Computed values

When a neutral silicon-on-manganese antisite defect in LaMnFeSi2 (I-4m2, no. 119) (25-atom cell) is calculated with r²SCAN, the D(E) averaged from about 0.4 eV below to about 0.4 eV above EF is 0.604 states/eV per atom, the spin polarization near the Fermi level is -39.65 %, the net spin magnetic moment per cell is 25.77 μ_B and the largest local magnetic moment (spin contribution) is 3.420 μ_B.
We ran rMS-RPBEl on zinc at the tin position in Rh3Sn (Pm-3m, no. 221) (25% Zn) and found that its D(E) averaged from about 0.4 eV below to about 0.4 eV above EF is 1.048 states/eV per atom.
When zirconium at the tantalum position in TiNb2TaC4 (P4/mmm, no. 123) (1 in 4) is calculated with GGA-PBEsol, the D(E) averaged from about 0.4 eV below to about 0.4 eV above EF is 0.336 states/eV per atom.
We ran r2SCAN+rVV10 on Sr3Cu9Al2 (C2/m, no. 12) and found that its D(E) averaged from about 0.4 eV below to about 0.4 eV above EF is 0.422 states/eV per atom.